DFT results

CsAgIn₂Te₄ in C2/c, monoclinic, temperature: 300 by Boltzmann equation in r2SCAN → isotropic average of the lattice thermal conductivity tensor at room temperature (Boltzmann transport, r2SCAN meta-GGA) 0.32 W/m·K, lattice contribution to the thermal conductivity along the least conducting axis at room temperature, calculated by solving the BTE with the r²SCAN functional 0.22 W/m·K, lattice thermal conductivity anisotropy ratio κ_max/κ_min at room temperature (BTE, r2SCAN) 1.83, average frequency-normalised phonon broadening at room temperature at the r2SCAN level 4.2 %, relative coherence contribution to the lattice thermal conductivity at room temperature (r2SCAN) 43 %